DFT results

pristine TiN(100), reaction Ru(EtCp)(dmpd) → Ru(EtCp)* + dmpd* (Ru(EtCp)(dmpd) = (2,4-dimethylpentadienyl)(ethylcyclopentadienyl)ruthenium), A = 1.16 nm², P = 10 Pa by transition-state theory on optB88-vdW//r2SCAN+rVV10 (remark: r2SCAN+rVV10 missed its lab check on sticking probabilities; a higher saddle may lie on the way; crowded by its periodic images; the product can fall back, so it assumes a further step that takes 1 s) => log10 of the net rate per site in s⁻¹, ignoring competing reactions (150 °C) -1.8, log10 of the net rate per site in s⁻¹, ignoring competing reactions (250 °C) -3.0, log10 of the net rate per site in s⁻¹, ignoring competing reactions (350 °C) -4.7, log10 of the net rate per site in s⁻¹, ignoring competing reactions (450 °C) -5.9
β-Si$_3$N$_4$(0001) surface with OH and NH densities of 6.0 and 6.0 nm⁻², respectively, reaction O-[C4H12NSi]* + HfCl4 → O-HfCl3* + [C4H12NSi]Cl at a full inhibitor layer of bis(dimethylamino)dimethylsilane (bound by SiMe2(NMe2)2 + H* → SiC4H12N* + C2H7N; 2.0 per nm²), A = 1.50 nm², P = 10 Pa by transition-state theory on HSE06-D3(BJ)//r2SCAN+rVV10 (remark: not checked against measurements; the slab has a lower form; with estimated vibrations) => log10 of the net rate per site in s⁻¹, ignoring competing reactions (150 °C) -18.4, log10 of the net rate per site in s⁻¹, ignoring competing reactions (250 °C) -15.1, log10 of the net rate per site in s⁻¹, ignoring competing reactions (350 °C) -12.8
clean C54-TiSi$_2$(001) surface, reaction Hacac → C5H7O2* + H* (by C-H scission, with further changes of bonds; Hacac = acetylacetone (enol)), A = 1.57 nm², P = 10 Pa by transition-state theory on rev-vdW-DF2//r2SCAN+rVV10 (remark: this method missed its lab check on sticking probabilities; assumes that the H is carried off; other bonds change too; the slab has a lower form; with estimated vibrations) => log10 of the net rate per site in s⁻¹, ignoring competing reactions (150 °C) -3.3, log10 of the net rate per site in s⁻¹, ignoring competing reactions (250 °C) -0.4, log10 of the net rate per site in s⁻¹, ignoring competing reactions (350 °C) 1.5, log10 of the net rate per site in s⁻¹, ignoring competing reactions (450 °C) 2.9
amorphous SiO2 with 4.1 OH per nm², reaction O-[C4H12NSi]* + HfCp(OMe)3 → O-Hf(C5H5)(OMe)2* + [C4H12NSi]OMe (HfCp(OMe)3 = (cyclopentadienyl)trimethoxohafnium) at a full inhibitor layer of bis(dimethylamino)dimethylsilane (bound by SiMe2(NMe2)2 + H* → SiC4H12N* + C2H7N; 2.1 per nm²), 1.45 nm² cell, gas at 10 Pa by transition-state theory on ωB97M-V//r2SCAN+rVV10 (remark: not checked against measurements; an unconfirmed saddle; one patch of a glass that a learned potential made; the separated products may be too high; the slab has a lower form; with estimated vibrations) => log10 of the net rate per site in s⁻¹, ignoring competing reactions (150 °C) -13.9, log10 of the net rate per site in s⁻¹, ignoring competing reactions (250 °C) -12.4, log10 of the net rate per site in s⁻¹, ignoring competing reactions (350 °C) -11.4
Cu$_2$O(100) with 5.6 bridging OH/nm² (model of native copper oxide), reaction O-H* + HfCl4 → O-HfCl3* + HCl at a full inhibitor layer of 3-hexyne (bound by hexyne + H* → C6H11*; 2.8 per nm²), less one molecule per cell,, A = 1.43 nm², P = 10 Pa by transition-state theory on HSE06-D3(BJ)//r2SCAN+rVV10 (remark: not checked against measurements; an unconfirmed saddle; other bonds change too; with estimated vibrations) => log10 of the net rate per site in s⁻¹, ignoring competing reactions (150 °C) 4.2, log10 of the net rate per site in s⁻¹, ignoring competing reactions (250 °C) 4.1, log10 of the net rate per site in s⁻¹, ignoring competing reactions (350 °C) 4.1
Si(100)-(2×1), with one Cl on each dimer atom, reaction Cl* + SiH4 → H* + SiH3Cl, 1.18 nm² cell, gas at 10 Pa by transition-state theory on HSE06-D3(BJ)//r2SCAN+rVV10 (remark: r2SCAN+rVV10 missed its lab check on sticking probabilities) => log10 of the net rate per site in s⁻¹, ignoring competing reactions (150 °C) -15.2, log10 of the net rate per site in s⁻¹, ignoring competing reactions (250 °C) -11.9, log10 of the net rate per site in s⁻¹, ignoring competing reactions (350 °C) -9.7, log10 of the net rate per site in s⁻¹, ignoring competing reactions (450 °C) -8.1
clean (110) surface of tungsten, reaction HfI4 → HfI3* + I* at a full inhibitor layer of pyridine (bound by pyridine → C5H4N* + ½ H2; 4.7 per nm²), A = 1.48 nm², P = 10 Pa by transition-state theory on rev-vdW-DF2//r2SCAN+rVV10 (remark: not checked against measurements; from a constrained structure, not a true saddle; the inhibitors move aside, over an unknown barrier; the product can fall back, so it assumes a further step that takes 1 s; with estimated vibrations) => log10 of the net rate per site in s⁻¹, ignoring competing reactions (150 °C) -18.9, log10 of the net rate per site in s⁻¹, ignoring competing reactions (250 °C) -18.0, log10 of the net rate per site in s⁻¹, ignoring competing reactions (350 °C) -17.4
a-HfO$_2$ with an OH site density of 6.7 sites/nm², reaction O-H* + Hf(NMe2)4 → O-Hf(NMe2)3* + HNMe2 (Hf(NMe2)4 = tetrakis(dimethylamido)hafnium) at a full inhibitor layer of trimethoxy(phenyl)silane (bound by SiPh(OMe)3 + H* → SiC8H11O2* + CH4O; 2.5 per nm²), less one molecule per cell,, A = 1.19 nm², P = 10 Pa by transition-state theory on r2SCAN+rVV10 (remark: not checked against measurements; a higher saddle may lie on the way; a surface atom is drawn up, over an unknown barrier; an unconfirmed saddle; one patch of a glass that a learned potential made; the reference layer relaxed to a lower form; with estimated vibrations) => log10 of the net rate per site in s⁻¹, ignoring competing reactions (150 °C) -5.6, log10 of the net rate per site in s⁻¹, ignoring competing reactions (250 °C) -5.5, log10 of the net rate per site in s⁻¹, ignoring competing reactions (350 °C) -5.4
bare Mo(110), reaction Mo(cht)(CO)3 → Mo(cht)(CO)2* + CO* (Mo(cht)(CO)3 = tricarbonyl(cycloheptatriene)molybdenum) at a full inhibitor layer of aniline (bound by aniline → C6H6N* + ½ H2; 2.6 per nm²), 1.54 nm² cell, gas at 10 Pa by transition-state theory on rev-vdW-DF2//r2SCAN+rVV10 (remark: not checked against measurements; a higher saddle may lie on the way; from a constrained structure, not a true saddle; its electronic state is in doubt; with estimated vibrations) => log10 of the net rate per site in s⁻¹, ignoring competing reactions (150 °C) -20.2, log10 of the net rate per site in s⁻¹, ignoring competing reactions (250 °C) -17.2, log10 of the net rate per site in s⁻¹, ignoring competing reactions (350 °C) -15.7
a-Al$_2$O$_3$ with an OH site density of 7.2 sites/nm², reaction O-H* + Hf(NMe2)4 → O-Hf(NMe2)3* + HNMe2 (Hf(NMe2)4 = tetrakis(dimethylamido)hafnium) at a full inhibitor layer of butylphosphonic acid (bound by BuPO3H2 + OH* → PC4H10O3* + H2O; 5.4 per nm²), A = 1.11 nm², P = 10 Pa by transition-state theory on optB88-vdW//r2SCAN+rVV10 (remark: not checked against measurements; from a constrained structure, not a true saddle; one patch of a glass that a learned potential made; the final products' energy is unknown; the reference layer relaxed to a lower form; the slab has a lower form; with estimated vibrations) => log10 of the net rate per site in s⁻¹, ignoring competing reactions (150 °C) -174.1, log10 of the net rate per site in s⁻¹, ignoring competing reactions (250 °C) -141.9, log10 of the net rate per site in s⁻¹, ignoring competing reactions (350 °C) -119.9
a-Si$_2$N$_2$O with mixed termination (1.7 NH$_2$ + 3.4 OH + 3.4 NH per nm²), reaction O-H* + MoCl5 → O-MoCl4* + HCl at a full inhibitor layer of (dimethylamino)trimethylsilane (bound by SiMe3(NMe2) + H* → SiC3H9* + C2H7N; 2.5 per nm²), A = 1.18 nm², P = 10 Pa by transition-state theory on HSE06-D3(BJ)//r2SCAN+rVV10 (remark: not checked against measurements; its edge-sharing tetrahedra may be unusually reactive; its electronic state is in doubt; one patch of a glass that a learned potential made; the slab has a lower form; with estimated vibrations) => log10 of the net rate per site in s⁻¹, ignoring competing reactions (250 °C) -18.0, log10 of the net rate per site in s⁻¹, ignoring competing reactions (400 °C) -14.1, log10 of the net rate per site in s⁻¹, ignoring competing reactions (550 °C) -11.6
clean (111) surface of copper, reaction [C5H7O2]* + Hf(NMe2)4 → NMe2* + [C5H7O2]Hf(NMe2)3* (Hf(NMe2)4 = tetrakis(dimethylamido)hafnium) at a full inhibitor layer of acetylacetone (enol) (bound by Hacac → C5H7O2* + ½ H2; 2.7 per nm²), A = 1.48 nm², P = 10 Pa by transition-state theory on rev-vdW-DF2//r2SCAN+rVV10 (remark: not checked against measurements; a product has no bond to the surface, and might desorb; an unconfirmed saddle; includes a rearrangement of the surface; the product can fall back, so it assumes a further step that takes 1 s; with estimated vibrations) => log10 of the net rate per site in s⁻¹, ignoring competing reactions (150 °C) -2.7, log10 of the net rate per site in s⁻¹, ignoring competing reactions (250 °C) -4.2, log10 of the net rate per site in s⁻¹, ignoring competing reactions (350 °C) -6.4
Co(0001) at full monolayer H* coverage on fcc sites, reaction BuSH → SH* + C4H9* (BuSH = butanethiol), A = 0.84 nm², P = 10 Pa by transition-state theory on optB88-vdW//r2SCAN+rVV10 (remark: r2SCAN+rVV10 missed its lab check on sticking probabilities; the product can fall back, so it assumes a further step that takes 1 s; with estimated vibrations) => log10 of the net rate per site in s⁻¹, ignoring competing reactions (150 °C) -26.4, log10 of the net rate per site in s⁻¹, ignoring competing reactions (250 °C) -24.0, log10 of the net rate per site in s⁻¹, ignoring competing reactions (350 °C) -22.4, log10 of the net rate per site in s⁻¹, ignoring competing reactions (450 °C) -21.2
a-Ta$_2$O$_5$ with an OH site density of 4.7 sites/nm², reaction [C2H3O2]* + MoCl5 → Cl* + [C2H3O2]MoCl4* at a full inhibitor layer of acetic acid (bound by AcOH + OH* → C2H3O2* + H2O; 3.9 per nm²), less one molecule per cell,, A = 1.27 nm², P = 10 Pa by transition-state theory on r2SCAN+rVV10 (remark: not checked against measurements; a higher saddle may lie on the way; an unconfirmed saddle; in the adsorbed product the ligand only bridges to the surface; one patch of a glass that a learned potential made; other bonds change too; the product can fall back, so it assumes a further step that takes 1 s; the slab has a lower form; with estimated vibrations) => log10 of the net rate per site in s⁻¹, ignoring competing reactions (250 °C) -3.2, log10 of the net rate per site in s⁻¹, ignoring competing reactions (400 °C) -2.9, log10 of the net rate per site in s⁻¹, ignoring competing reactions (550 °C) -4.6
model native oxide of Mo: a-MoO$_3$, 4.1 OH nm⁻², reaction O-H* + MoO2Cl2 → O-MoO2Cl* + HCl at a full inhibitor layer of aniline (bound by aniline + OH* → C6H6N* + H2O; 2.7 per nm²), less one molecule per cell,, A = 1.46 nm², P = 10 Pa by transition-state theory on r2SCAN+rVV10 (remark: not checked against measurements; a structure isn't fully relaxed; from a constrained structure, not a true saddle; one patch of a glass that a learned potential made; with estimated vibrations) => log10 of the net rate per site in s⁻¹, ignoring competing reactions (250 °C) 1.7, log10 of the net rate per site in s⁻¹, ignoring competing reactions (400 °C) 1.3, log10 of the net rate per site in s⁻¹, ignoring competing reactions (550 °C) 1.0
bare Ru(0001), reaction Ti(NMe2)4 → C8H23N4Ti* + H* (by C-H scission; Ti(NMe2)4 = tetrakis(dimethylamido)titanium) at a full inhibitor layer of acetylacetone (enol) (bound by Hacac → C5H7O2* + ½ H2; 2.5 per nm²), 1.57 nm² cell, gas at 10 Pa by transition-state theory on r2SCAN+rVV10 (remark: not checked against measurements; a product has no bond to the surface, and might desorb; assumes that the H is carried off; the inhibitors move aside, over an unknown barrier; with estimated vibrations) => log10 of the net rate per site in s⁻¹, ignoring competing reactions (150 °C) -12.1, log10 of the net rate per site in s⁻¹, ignoring competing reactions (250 °C) -11.1, log10 of the net rate per site in s⁻¹, ignoring competing reactions (350 °C) -10.4
a-TiO$_2$ with an OH site density of 4.1 sites/nm², reaction C6H11O* + H* → C6H12O at a full inhibitor layer of 3-hexyne (bound by hexyne + H* → C6H11*; 2.7 per nm²), 1.46 nm² surface unit cell by transition-state theory on HSE06-D3(BJ)//r2SCAN+rVV10 (remark: r2SCAN+rVV10 missed its lab check on layers' densities and losses; one patch of a glass that a learned potential made; the loss may only thin the layer) => log10 of the net rate per site in s⁻¹, ignoring competing reactions (150 °C) -6.5, log10 of the net rate per site in s⁻¹, ignoring competing reactions (250 °C) -1.6, log10 of the net rate per site in s⁻¹, ignoring competing reactions (350 °C) 1.7, log10 of the net rate per site in s⁻¹, ignoring competing reactions (450 °C) 4.1